DFT-PBEsol run on Fe₅W₃ (No. 155) finished: density of states within about 0.2 eV of the Fermi level = 1.116 states/eV per atom, spin polarisation near the Fermi level = -15.51 %, shear modulus (Hill average) = 111.7 GPa, Young's modulus (Hill average) = 290.4 GPa, elastic constant C11 = 383.6 GPa, elastic constant C12 = 153.5 GPa
DFT-HSE06 run on Sc₄ZrO₄ (No. 87), fixed Sc₄ZrN₄ cell finished: density of states within about 0.2 eV of the Fermi level = 0.385 states/eV per atom
LDA+SOC run on Bi2Te3-type In2Te3 (R-3m) finished: density of states within about 0.2 eV of the Fermi level = 0.336 states/eV per atom
HSE03 run on PtNi₂ (No. 63) finished: density of states within about 0.2 eV of the Fermi level = 0.345 states/eV per atom, spin polarisation near the Fermi level = -20.84 %, largest spin moment on one atom = 1.179 μB
DFT (LDA) run on L1₂-ordered Pt₃Ag (remark: doubtful) finished: density of states within about 0.2 eV of the Fermi level = 0.891 states/eV per atom
SCAN run on TaAg₂In (No. 99) finished: density of states within about 0.2 eV of the Fermi level = 0.378 states/eV per atom, mean Fermi velocity = 5.643 10⁵ m/s
vdW-DF3-opt2 run on IrCu₂Al₃ (No. 65) finished: density of states within about 0.2 eV of the Fermi level = 0.248 states/eV per atom
r²SCAN+SOC run on Cd₂GeSiBi₄ (No. 82), under an applied pressure of 3 GPa finished: density of states within about 0.2 eV of the Fermi level = 0.086 states/eV per atom
DFT-HSE06 run on BaMnCoP₂ (No. 119) finished: density of states within about 0.2 eV of the Fermi level = 0.304 states/eV per atom, shear modulus (Hill average) = 66.88 GPa, Young's modulus (Hill average) = 163.0 GPa, elastic constant C11 = 234.2 GPa, elastic constant C12 = 42.97 GPa, elastic constant C13 = 55.62 GPa
revTPSS run on BaScGeF (No. 129), fixed BaAlGeF cell finished: density of states within about 0.2 eV of the Fermi level = 0.456 states/eV per atom
rev-vdW-DF2 run on TiAu₂Zn (No. 139), fixed TiPd₂Zn cell finished: density of states within about 0.2 eV of the Fermi level = 0.684 states/eV per atom, mean Fermi velocity = 3.295 10⁵ m/s
rev-vdW-DF2 run on Cu₂PbS₂Se (No. 44) finished: density of states within about 0.2 eV of the Fermi level = 0.654 states/eV per atom
DFT-r2SCAN run on BaCaPbBi (Pmmm) finished: density of states within about 0.2 eV of the Fermi level = 0.487 states/eV per atom, mean Fermi velocity = 7.869 10⁵ m/s
DFT-HSE06 run on Zr3S4Te2 (P-3m1), at 6 GPa finished: density of states within about 0.2 eV of the Fermi level = 0.181 states/eV per atom
DFT-HSE06 run on WNb₂Rh₃ (No. 123) finished: density of states within about 0.2 eV of the Fermi level = 0.610 states/eV per atom
DFT-HSE06 run on BaY2Se3 (P-3m1) finished: density of states within about 0.2 eV of the Fermi level = 0.343 states/eV per atom
r²SCAN+rVV10 run on TiV₂Ru (No. 71) finished: density of states within about 0.2 eV of the Fermi level = 0.582 states/eV per atom, mean Fermi velocity = 4.730 10⁵ m/s
rVV10 run on HfZrSnC (No. 186) finished: density of states within about 0.2 eV of the Fermi level = 0.413 states/eV per atom
DFT-r2SCAN run on VWCN (Amm2) finished: density of states within about 0.2 eV of the Fermi level = 0.128 states/eV per atom
optB88-vdW run on Sc2InS (R-3m) finished: density of states within about 0.2 eV of the Fermi level = 0.529 states/eV per atom, mean Fermi velocity = 3.994 10⁵ m/s
DFT-HSE06 run on HfPdGa (No. 187) finished: density of states within about 0.2 eV of the Fermi level = 0.567 states/eV per atom, mean Fermi velocity = 4.928 10⁵ m/s
GAM run on TaCoAl (No. 74) finished: density of states within about 0.2 eV of the Fermi level = 1.200 states/eV per atom
DFT (LDA) run on CaPd₂Ga₃ (No. 191) finished: density of states within about 0.2 eV of the Fermi level = 0.481 states/eV per atom
r²SCAN+rVV10 run on Ta₄NiAl (No. 97), fixed Zr₄NiAl cell finished: density of states within about 0.2 eV of the Fermi level = 0.912 states/eV per atom
DFT-PBEsol run on Ag2GeTe3 (Imm2) finished: density of states within about 0.2 eV of the Fermi level = 0.208 states/eV per atom, shear modulus (Hill average) = 13.66 GPa, Young's modulus (Hill average) = 37.48 GPa, Poisson's ratio (Hill average) = 0.372, longitudinal speed of sound in a polycrystal = 3.305 km/s, transverse speed of sound in a polycrystal = 1.493 km/s
DFT-HSE06 run on YRhPtAu (No. 47) finished: density of states within about 0.2 eV of the Fermi level = 0.419 states/eV per atom, mean Fermi velocity = 5.673 10⁵ m/s, shear modulus (Hill average) = 70.77 GPa, Young's modulus (Hill average) = 185.0 GPa, Poisson's ratio (Hill average) = 0.307, longitudinal speed of sound in a polycrystal = 4.263 km/s
optB86b-vdW run on Pb2CuAuO4 (P4/mmm) finished: density of states within about 0.2 eV of the Fermi level = 0.462 states/eV per atom
DFT-HSE06 run on TiZr₂ (No. 191) finished: density of states within about 0.2 eV of the Fermi level = 0.694 states/eV per atom, mean Fermi velocity = 3.218 10⁵ m/s
N12 run on PdAu3Zn4 (P4/mmm) finished: density of states within about 0.2 eV of the Fermi level = 0.276 states/eV per atom
r²SCAN-L run on Hf₂RhPt₃ (No. 99) finished: density of states within about 0.2 eV of the Fermi level = 0.741 states/eV per atom
DFT-r2SCAN run on Nb2Cu (I4/mcm) finished: density of states within about 0.2 eV of the Fermi level = 0.818 states/eV per atom, Drude plasma energy (mean over directions) = 3.209 eV, Drude plasma energy (in the basal plane) = 3.248 eV, Drude plasma energy (along c) = 3.131 eV, resistivity times mean free path, ρλ (mean over directions) = 15.56 10⁻¹⁶ Ω m², resistivity times mean free path, ρλ (in the basal plane) = 15.52 10⁻¹⁶ Ω m²
rMS-RPBEl run on ScAgCuSi (No. 216) finished: density of states within about 0.2 eV of the Fermi level = 0.302 states/eV per atom, mean Fermi velocity = 7.844 10⁵ m/s